{"compound": "monoclinic HfO2", "system": "Ti_Hf-H_i associate, C1-symmetric defect with net charge 0", "method": "PBEsol at r²SCAN's lattice", "bond length H-O (at the defect) [Å]": 1.011, "distance H···O (to the nearest acceptor that the defect's H faces) [Å]": 1.705}